Calculated properties

With r2SCAN+rVV10, we obtain for C17H38N4O3 (space group P1) an electrons per atom (filled shells, C 2p) of 2.9, a band centre from the valence band top (filled shells, C 2p) of -5.50 eV, an electrons per atom (filled shells, H 1s) of 0.7, a band centre from the valence band top (filled shells, H 1s) of -5.56 eV, an electrons per atom (filled shells, O 2p) of 4.8 and a band centre from the valence band top (filled shells, O 2p) of -3.82 eV.
With r2SCAN, we obtain for AlZnPt2Co2Ti2 (space group P-4m2) an electrons per atom (filled shells, Zn 3d) of 10, a band centre from the Fermi level (filled shells, Zn 3d) of -7.44 eV, an electrons per atom (filled shells, Al 3p) of 2.7 and a band centre from the Fermi level (filled shells, Al 3p) of -3.95 eV.
With r2SCAN, we obtain for Ga2ZnNi5 (space group Cmmm) an electrons per atom (filled shells, Ni 3d) of 8.9, a band centre from the Fermi level (filled shells, Ni 3d) of -1.82 eV, an electrons per atom (filled shells, Zn 3d) of 9.9, a band centre from the Fermi level (filled shells, Zn 3d) of -7.50 eV, an electrons per atom (filled shells, Ga 4s) of 1.3 and a band centre from the Fermi level (filled shells, Ga 4s) of -7.41 eV.
Calculations on Cs3Co(NO2)6 (space group Fm-3) with r2SCAN+U yield an electrons per atom (filled shells, O 2p) of 4.5 and a band centre from the valence band top (filled shells, O 2p) of -3.48 eV.
Calculations on NiCu2Ba2F12 (space group P-1) with r2SCAN+U yield an electrons per atom (filled shells, F 2p) of 5.7 and a band centre from the valence band top (filled shells, F 2p) of -3.00 eV.
Calculations on CsErZnTe3 (space group Cmcm) with r2SCAN+rVV10 yield an electrons per atom (filled shells, Cs 5p) of 6.0, a band centre from the valence band top (filled shells, Cs 5p) of -8.62 eV, an electrons per atom (filled shells, Er 5d) of 1.9, an electrons per atom (filled shells, Zn 3d) of 10, a band centre from the valence band top (filled shells, Zn 3d) of -7.00 eV and an electrons per atom (filled shells, Te 5s) of 1.8.
With r2SCAN+U, we obtain for NiTeO2 (space group P1) an electrons per atom (filled shells, O 2p) of 5.1 and a band centre from the valence band top (filled shells, O 2p) of -4.00 eV.
Calculations on Lu2BaTe4 (space group Pnma) with r2SCAN+rVV10 yield an electrons per atom (filled shells, Ba 5p) of 6.0, a band centre from the valence band top (filled shells, Ba 5p) of -13.39 eV, an electrons per atom (filled shells, Lu 5d) of 1.9, an electrons per atom (filled shells, Lu 4f) of 14, a band centre from the valence band top (filled shells, Lu 4f) of -5.17 eV and an electrons per atom (filled shells, Te 5s) of 1.7.
With r2SCAN, we obtain for Ga3NiYGe (space group I4mm) an electrons per atom (filled shells, Ga 4p) of 2.1, a band centre from the Fermi level (filled shells, Ga 4p) of -4.01 eV, an electrons per atom (filled shells, Ge 4s) of 1.3, a band centre from the Fermi level (filled shells, Ge 4s) of -8.80 eV, an electrons per atom (filled shells, Ge 4p) of 2.7 and a band centre from the Fermi level (filled shells, Ge 4p) of -3.49 eV.
With r2SCAN, we obtain for TcSr2LiO6 (space group P2_1/c) an electrons per atom (filled shells, Tc 4d) of 4.2, a band centre from the valence band top (filled shells, Tc 4d) of -4.82 eV, an electrons per atom (filled shells, O 2p) of 5.0 and a band centre from the valence band top (filled shells, O 2p) of -1.91 eV.
Calculations on quadruple perovskite Fe4Cu3YO12 (space group Im-3) with r2SCAN+U yield an electrons per atom (filled shells, O 2p) of 5.1 and a band centre from the valence band top (filled shells, O 2p) of -3.13 eV.
With r2SCAN, we obtain for LaZn3Al (space group Cmme) an electrons per atom (filled shells, La 5d) of 2.7, a band centre from the Fermi level (filled shells, La 5d) of -1.85 eV, an electrons per atom (filled shells, La 4f) of 0.1, a band centre from the Fermi level (filled shells, La 4f) of -1.44 eV, an electrons per atom (filled shells, Zn 3d) of 9.9 and a band centre from the Fermi level (filled shells, Zn 3d) of -7.28 eV.
With r2SCAN, we obtain for InPdBa4 (space group P2_1/m) an electrons per atom (filled shells, In 5p) of 3.4 and a band centre from the Fermi level (filled shells, In 5p) of -0.79 eV.
With r2SCAN+rVV10, we obtain for Cu2LaSb2O4Te2 (space group I4/mmm) an electrons per atom (filled shells, Te 5s) of 1.8, a band centre from the Fermi level (filled shells, Te 5s) of -11.59 eV, an electrons per atom (filled shells, Te 5p) of 4.6 and a band centre from the Fermi level (filled shells, Te 5p) of -3.12 eV.
Calculations on Zn4Ba2Ge3Si (space group P-4m2) with r2SCAN yield an electrons per atom (filled shells, Ba 5p) of 6.0, a band centre from the Fermi level (filled shells, Ba 5p) of -13.45 eV, an electrons per atom (filled shells, Zn 3d) of 10, a band centre from the Fermi level (filled shells, Zn 3d) of -7.49 eV, an electrons per atom (filled shells, Ge 4s) of 1.7 and a band centre from the Fermi level (filled shells, Ge 4s) of -8.34 eV.
Calculations on Ga2CuRh4Y (space group P4/mmm) with r2SCAN yield an electrons per atom (filled shells, Y 4d) of 2.2, a band centre from the Fermi level (filled shells, Y 4d) of -3.06 eV, an electrons per atom (filled shells, Rh 4d) of 8.4, a band centre from the Fermi level (filled shells, Rh 4d) of -2.32 eV, an electrons per atom (filled shells, Cu 3d) of 9.7 and a band centre from the Fermi level (filled shells, Cu 3d) of -2.42 eV.
Calculations on Co4TiSi2 (space group P4_2/mnm) with r2SCAN yield an electrons per atom (filled shells, Ti 3d) of 3.0, a band centre from the Fermi level (filled shells, Ti 3d) of -1.95 eV, an electrons per atom (filled shells, Co 3d) of 7.8, a band centre from the Fermi level (filled shells, Co 3d) of -2.75 eV, an electrons per atom (filled shells, Si 3p) of 3.2 and a band centre from the Fermi level (filled shells, Si 3p) of -4.26 eV.
Calculations on NbSnF7 (space group P2_1/m) with r2SCAN+rVV10 yield an electrons per atom (filled shells, Sn 5s) of 1.8, a band centre from the valence band top (filled shells, Sn 5s) of -2.43 eV, an electrons per atom (filled shells, Sn 5p) of 0.7, a band centre from the valence band top (filled shells, Sn 5p) of -4.28 eV, an electrons per atom (filled shells, Nb 4d) of 2.2 and a band centre from the valence band top (filled shells, Nb 4d) of -5.48 eV.
Calculations on UK2Cl5 (space group Pnma) with r2SCAN+U yield an electrons per atom (filled shells, K 3p) of 6.0, a band centre from the valence band top (filled shells, K 3p) of -13.98 eV, an electrons per atom (filled shells, U 6d) of 1.6, an electrons per atom (filled shells, U 5f) of 3.2, a band centre from the valence band top (filled shells, U 5f) of -0.15 eV and an electrons per atom (filled shells, Cl 3p) of 5.5.
With r2SCAN, we obtain for Ir5Mn2GeB2 (space group P4/mbm) an electrons per atom (filled shells, Mn 3d) of 5.5, a band centre from the Fermi level (filled shells, Mn 3d) of -3.25 eV, an electrons per atom (filled shells, Ir 5d) of 8.0, a band centre from the Fermi level (filled shells, Ir 5d) of -3.90 eV, an electrons per atom (filled shells, Ge 4s) of 1.3 and a band centre from the Fermi level (filled shells, Ge 4s) of -10.87 eV.
Calculations on K2AgNp2Se6 (space group P-1) with r2SCAN+rVV10 yield an electrons per atom (filled shells, K 3p) of 6.0, an electrons per atom (filled shells, Ag 4d) of 9.8, an electrons per atom (filled shells, Np 6d) of 2.3, an electrons per atom (filled shells, Np 5f) of 3.9 and an electrons per atom (filled shells, Se 4p) of 4.6.
Calculations on K(O2)4 (space group P1) with r2SCAN+rVV10 yield an electrons per atom (filled shells, K 3p) of 6.0, a band centre from the valence band top (filled shells, K 3p) of -13.82 eV, an electrons per atom (filled shells, O 2p) of 3.9 and a band centre from the valence band top (filled shells, O 2p) of -6.29 eV.
With r2SCAN, we obtain for GaBi25O39 (space group P1) an electrons per atom (filled shells, Bi 6s) of 1.7, a band centre from the valence band top (filled shells, Bi 6s) of -8.20 eV, an electrons per atom (filled shells, Bi 6p) of 1.4, a band centre from the valence band top (filled shells, Bi 6p) of -3.36 eV, an electrons per atom (filled shells, Ga 4s) of 0.5 and a band centre from the valence band top (filled shells, Ga 4s) of -5.11 eV.
Calculations on RhNiY2 (space group P4/mmm) with r2SCAN yield an electrons per atom (filled shells, Y 4d) of 2.1, a band centre from the Fermi level (filled shells, Y 4d) of -2.35 eV, an electrons per atom (filled shells, Ni 3d) of 8.9, a band centre from the Fermi level (filled shells, Ni 3d) of -1.72 eV, an electrons per atom (filled shells, Rh 4d) of 8.4 and a band centre from the Fermi level (filled shells, Rh 4d) of -2.52 eV.